## CH3C(O)CHCO on Cu(111)
r2SCAN+rVV10//rev-vdW-DF2 results
remark: the same calculation in rev-vdW-DF2 missed its lab check
adsorption energy ΔE_ads (exothermic negative): -1.40 eV
formation energy relative to CH4(g), H2O(g) and H2(g): 5.69 eV

## triclinic ordered Hf0.5Zr0.5O2 (P-1, no. 2), interstitial Ta atom, ordered alloy
r2SCAN with HSE06 band edges results
remark: a lower state may be missing; a further charge may be stable
most positive stable charge state: 5 e
minimum stable charge q_min: 0.00 e

## m-HfO2(-111) fluorinated to 18.3 F per nm², reaction Hf* + 4 F* + HCOOH(g) → Hf vacancy + HfF3(HCOO)(g) + HF(g) at a top Hf atom (originally bonded to already come out onto the surface, 6.3 Å from its site, and has 6 F), rebuilt surface geometry, in-plane cell area 1.31 nm²
rev-vdW-DF2//r2SCAN+rVV10 results
remark: r2SCAN+rVV10 missed its lab check on which materials etch; the surface has many rebuilt forms, and lower ones may exist; the surface is metastable, as it has a lower form
overall reaction energy per removed atom: 2.50 eV

## gaseous Hf(O)H2, name: dihydridooxohafnium
ωB97X-D3(BJ) results
d(Hf–O): 1.738 Å
distance between the central Hf atom and a coordinating H atom: 1.883 Å
bond angle ∠(H–Hf–H): 113 deg
angle subtended at Hf by H and O: 108 deg

## Sb adatom defect on a suspended 1T-PtS2 monolayer
rev-vdW-DF2 results
remark: such values missed their lab check
(+2/+1) double donor level above the valence band: -0.48 eV
(+2/+1) double donor level below the conduction band: 2.24 eV
ε(+2/+1) vs. vacuum: -7.05 eV
(+1/0) donor level above the valence band: 0.22 eV
(+1/0) donor level below the conduction band: 1.54 eV
ε(+1/0) vs. vacuum: -6.34 eV

## (2×2)-O_fcc/Ir(111) at θ_O = 0.25, C atom (bonded to 3 H and N; one of 8 alike) of intact adsorbed Ti(NMe2)4, surface coverage 0.98 nm⁻²
r2SCAN ΔSCF on r2SCAN+rVV10 geometries results
remark: its lab check passed, but had no case like this; partly dissociated, with a bond stretched by over 18%
C 1s binding energy (referenced to the Fermi level, calibrated to one measured line): 284.52 eV

## shorted MIM structure with VN(001) plates and a (001)-oriented P4mm BaTiO3 insulator, 17 cation planes thick, ending in BaO, rock-salt VN strained to fit the film, abrupt single-domain model
LDA on r2SCAN+rVV10 geometries results
remark: not checked against measurements; carriers spilled into the film in r2SCAN+rVV10, so barriers and fields reflect a pinned band edge, not the interface
out-of-plane internal field E_int in the film (positive if parallel to the polarization): 1.5 MV/cm

## gas-phase reaction BiH2(vinyl) → BiH3 + C2H2
transition-state theory on ωB97M-V results
remark: not checked against measurements; a lower saddle may have been missed
log10 of the high-pressure-limit unimolecular rate constant k∞ in s⁻¹ at 200 °C: -18.4
log10 of the high-pressure-limit unimolecular rate constant k∞ in s⁻¹ at 300 °C: -12.7
log10 of the high-pressure-limit unimolecular rate constant k∞ in s⁻¹ at 400 °C: -8.7

## polar o-HfO2 with 6.25% of the cations replaced by Sn, no applied stress, random alloy modelled by one Hf30Sn2O64 SQS, single-domain, axis convention: 1 the longest axis, 3 parallel to P on the fluorite-referenced branch
r2SCAN+rVV10 results
remark: not checked against measurements
piezoelectric charge constant d33: -2.5 pm/V
piezoelectric charge constant d31: -3.9 pm/V
piezoelectric charge constant d32: -1.6 pm/V
piezoelectric charge constant d15: -3.4 pm/V
piezoelectric charge constant d24: 5.6 pm/V
d33,f with in-plane substrate clamping, along c: -4.01 pm/V

## F on O's site in amorphous InGaZnO4 of low density (4.75 g/cm³), at an O site originally bonded to Ga at 1.83 Å, In at 2.10 Å, In at 2.21 Å, Fermi level at the conduction band minimum, against ½F2 and ½O2
DD-PBE0 results
remark: a learned potential made the glass; not checked against measurements; one site in one model; includes a lasting rearrangement of the glass
formation energy in charge state -1: -0.50 eV

## gas-phase dissociation In(C5Me5)Me⁺ → In(C5Me5)⁺ + CH3
ωB97M-V//ωB97X-D3(BJ) results
remark: not checked against measurements
D(0 K): 1.84 eV

## single gas-phase pair of neutral Ca and Ti atoms, most stable electronic state found, E = 0 for the dissociated atoms
scalar-relativistic r2SCAN results
remark: not checked against measurements
V(r = 0.5 Å): 903.0 eV
V(r = 0.6 Å): 534.2 eV
V(r = 0.7 Å): 317.6 eV

## clean strained-Si (001) surface (2×1, +1.5% in-plane strain), neutral Sn atom on Si's site, 2.44 nm² surface cell
HSE06-D3(BJ)//r2SCAN+rVV10 results
remark: r2SCAN+rVV10 missed its lab check; includes a rearrangement of the surface
E_seg, 9th → 3rd layer, under a dimer row (negative if favorable): 0.06 eV

## polar orthorhombic (Pca21) ZrO2 with Ce on 6.25% of the cation sites, (001) film at -1% biaxial strain, one quasi-random Zr30Ce2O64 cell, single domain, axis 1 the long one and 3 along the polarization as counted from fluorite
r2SCAN+rVV10 results
piezoelectric tensor component e33 at fixed internal coordinates: 0.68 C m⁻²
internal-strain contribution to the piezoelectric constant e33: -2.13 C m⁻²
C33 at fixed internal atomic coordinates: 425 GPa

## single gas-phase pair of neutral Sr and Sb atoms, most stable electronic state found, E = 0 for the dissociated atoms
scalar-relativistic MP2 results
remark: not checked against measurements
V(r = 0.9 Å): 371.3 eV
V(r = 1 Å): 242.2 eV
V(r = 1.1 Å): 163.5 eV
V(r = 1.2 Å): 112.7 eV
V(r = 1.3 Å): 78.18 eV
V(r = 1.4 Å): 54.23 eV

## cubic Rh (Fm-3m, no. 225), random distribution of interstitial oxygen, mean over directions with stationary atoms, 2.9 defects for every 100 sites of the host lattice
PBEsol + Kubo-Greenwood results
remark: not checked against measurements
ρ_res: 10.9 μΩ-cm
concentration-normalised residual resistivity of the defects: 3.8 μΩ cm per % of sites

## N_O in amorphous In-Ga-Zn-O (In:Ga:Zn = 5:1:6), parent site O, CN = 3: Ga (1.82 Å), Zn (1.85 Å), In (2.06 Å)
HSE06 (relaxed in HSE06) results
remark: a learned potential made the glass; not checked against measurements, and a related check on crystals missed; one site in one model
effective U of the defect: -0.26 eV

## C2H6 on Si-terminated NiSi2(111)
rev-vdW-DF2 results
remark: this method missed its lab check on binding energies
harmonic free energy of adsorption at 10 Pa and 200 °C: 0.75 eV
harmonic free energy of adsorption at 10 Pa and 300 °C: 0.93 eV
harmonic free energy of adsorption at 10 Pa and 400 °C: 1.11 eV

## the gas-phase dissociative ionization e⁻ + InF3(C2H4) → InF3⁺ + C2H4 + 2 e⁻
CCSD(T)//ωB97X-D3(BJ) results
remark: not checked against measurements
thermodynamic threshold energy at 0 K: 13.99 eV

## the gas-phase dissociation InF3(NCMe)⁺ → InF3 + MeCN⁺, NCMe: acetonitrile
ωB97M-V//ωB97X-D3(BJ) results
remark: not checked against measurements
D(0 K): 1.68 eV

## gaseous Ag(PMe3), name: (trimethylphosphine)silver
ωB97X-D3(BJ) results
d(Ag–P): 2.487 Å

## hexagonal NiHf6Sb2 (P-62m, no. 189), r2SCAN lattice parameters and atomic positions
r2SCAN + spin-orbit coupling + Boltzmann transport with a constant mean free path results
remark: the same calculation in r2SCAN missed its lab check; so anisotropic that a polycrystal's value can lie far from the mean
apparent carrier concentration from the magnitude of the mean Hall coefficient at 295 K: 0.268 ×10²² cm⁻³

## single gas-phase pair of neutral Cl and Kr atoms, most stable electronic state found, E = 0 for the dissociated atoms
scalar-relativistic PBE0 results
remark: not checked against measurements
V(r = 1.1 Å): 83.03 eV
V(r = 1.2 Å): 55.17 eV
V(r = 1.3 Å): 37.11 eV
V(r = 1.4 Å): 25.54 eV
V(r = 1.5 Å): 18.17 eV
V(r = 1.6 Å): 12.70 eV

## O-vacancy defect near the interface of an amorphous Al2O3 film on amorphous InGa3Zn2O8, 1.7 Å into the amorphous InGa3Zn2O8 from interface 2, total charge 0, reaction: the O vacancy + H2 → 2 H on its cations
RPBE results
remark: one path at one site in one model; not checked against measurements
energy of the initial state with respect to the neutral site plus free H2: 0.92 eV
formation energy of the final state from the neutral site and gas-phase H2: 0.99 eV

## polar orthorhombic (Pca21) Hf0.5Zr0.5O2, clamped to the polar phase's (111) plane at +3% biaxial strain, in its own lowest orientation, one quasi-random Hf16Zr16O64 cell
LDA results
remark: not checked against measurements
energy difference from the polar Pca2_1 film, E − E_film(Pca2_1): 0.0 meV per formula unit

## Cl-covered Pt(111) at a coverage of 15.0 Cl atoms/nm², starting from the clean surface, 0.80 nm² surface cell
rev-vdW-DF2//r2SCAN+rVV10 results
remark: a rebuilt layer, which a real surface needn't reach; r2SCAN+rVV10 missed its lab check on level shifts; r2SCAN+rVV10's magnetism here may be an artefact
work function: 7.01 eV
shift in work function (ΔΦ) caused by the surface modification: 1.08 eV

## gas-phase dissociation ZnEt(SH)⁺ → Zn(SH) + C2H5⁺
ωB97M-V//ωB97X-D3(BJ) results
remark: not checked against measurements
D(0 K): 1.83 eV

## gas-phase protonolysis TS for WO2Cl2 + HI → WO2ClI + HCl, singlet PES
ωB97X-D3(BJ) results
length of the developing hydrogen–chlorine bond: 1.69 Å
Mayer bond index for the forming H-Cl bond: 0.31

## amorphous In-Ga-Zn oxide (In:Ga:Zn = 2:1:1), 36 In atoms, defect-free, quenched sample 3
LAK on r2SCAN geometries results
remark: such values missed their lab check, which had only other elements; a learned potential made the glass
mean absolute C_Q(¹¹⁵In) (all sites): 199 MHz
mean absolute ¹¹⁵In C_Q of the 15 InO5 sites: 210 MHz
mean absolute ¹¹⁵In C_Q of the 20 InO6 sites: 187 MHz

## WOI* → WI* + O* on the Si-terminated tetragonal WSi2(112) surface
rev-vdW-DF2 results
remark: this method puts whole depositions too far uphill; the surface itself rearranges
energy change of the surface reaction, each species adsorbed on its own: 0.07 eV

## lanthanum interstitial in amorphous SiOCN with 11% hydrogen, q = +3, E_F = E_g/2 above the VBM, average of the lowest-energy sites of all cells
HSE06 on r2SCAN geometries results
remark: not checked against measurements; the glass is a bond-switching model
solution energy relative to a free La atom: -3.58 eV

## the gas-phase reaction BH2Ph → BH + C6H6
transition-state theory on CCSD(T)//PBE0-D3(BJ) results
remark: not checked against measurements
log10 of the high-pressure-limit unimolecular rate constant k∞ in s⁻¹ at 200 °C: -31.1
log10 of the high-pressure-limit unimolecular rate constant k∞ in s⁻¹ at 300 °C: -23.2
log10 of the high-pressure-limit unimolecular rate constant k∞ in s⁻¹ at 400 °C: -17.6